crystal; space group; case; functional; remark; result
tetragonal EuSrVO4; I4mm; -2% uniaxial strain parallel to [100]; PBEsol; -; "unit-cell edge length c 12.46 Å; mass per unit volume 6.714 g/cm3; average nearest-neighbor distance ⟨d_NN⟩ 2.064 Å; shortest bond length from V to its first coordination sphere 1.853 Å; longest V–X distance (X = first-shell neighbor) 2.046 Å; average transverse strain 0.520 %"
orthorhombic TaWTi2Si4; Pmm2; -1% (100) biaxial strain; PBE; -; N(E) within ~0.2 eV of E_F 0.432 states/eV per atom
hexagonal La2MoN2O2; P-6m2; under 1.5 GPa; PBEsol; doubtful; spin polarization near the Fermi level -17.24 %
monoclinic Mn2PI; Cm; -; r²SCAN; doubtful; effective mass of electrons 0.82 m₀
In2SeS; -; 2D slab, -1.5% in-plane biaxial strain; HSE06@PBE; doubtful; E_vac − E_VBM 6.78 eV
FeSi-type RuSi; -; -; SevenNet-l3i5 (machine-learned potential); -; softest optical mode frequency at q = 0 (negative if unstable) 122.9 cm⁻¹
monoclinic NbPtS4; C2/m; under 1 GPa; PBE+D3(BJ); -; "longest Nb–X distance (X = first-shell neighbor) 2.469 Å; dilatation ΔV/V -2.322 %"
monoclinic ScInAl2N4; Pm; -; MACE-MPA-0 (machine-learned potential); -; softest optical mode frequency at q = 0 (negative if unstable) 114.2 cm⁻¹